{"formula": "tetragonal Sc4TiAl3", "sg": "P4/mmm", "xc": "HSE06", "density of states within about 0.4 eV of the Fermi energy [states/eV per atom]": 0.369, "spin polarization P close to the Fermi level [%]": -6.07, "largest on-site spin moment [μ_B]": 2.000}